DFT results

| crystal | space group | system | method | remark | result |
|---|---|---|---|---|---|
| Mg$_3$V$_2$O$_5$ | No. 12 | - | r²SCAN+U | - | net magnetic moment 0.00 μB per atom |
| MnSi$_2$ | No. 123 | double counting: fixed, bands: r2scan, kelvin: 600 | r²SCAN+DMFT at 600 K with a fixed double counting, paramagnetic | - | paramagnet's gap by DMFT 0.0 eV |
| Mn$_3$TeO$_6$ | No. 146 | - | r²SCAN+U | - | shear modulus 55 GPa; Young's modulus 147 GPa |
| Ti$_3$O$_5$ | No. 2 | - | a test of r²SCAN+U's magnetic order (no splitting calculated) | not an altermagnet | mean altermagnetic splitting in HSE06 0.000 eV |
| zinc-blende LiI | F-43m | - | the relaxation of a second structure type (r²SCAN+rVV10) | - | theoretical change of the functional's gap to the rock-salt form 0.00 eV; change of volume to the rock-salt form -17.2 % |
| Cs$_{40}$Na$_{10}$CrAg$_9$Bi$_{20}$ | No. 2 | - | DFT-HSE06 | - | theoretical band gap 0.75 eV |
| ThFeRu$_2$B$_2$ | No. 187 | - | DFT-r2SCAN | - | formation energy 0.12 eV per atom |
| NaCdP | No. 194 | - | DFT-r2SCAN | - | theoretical least direct gap 0.77 eV |